| Crystal | Symmetry | Case | Theory | Energy relative to the unstrained cell [meV/atom] | Uniaxial stress, positive in tension [GPa] |
|---|---|---|---|---|---|
| Pb2HfRuO6 | Fm-3m, no. 225 | +2.25% [110] uniaxial strain | MACE-MPA-0 (machine-learned potential) | 3.165 | 3.319 |
| AgLiTaNbO6 | R3, no. 146 | +1% [0001] uniaxial strain | DFT (PBE) | 0.514 | 1.599 |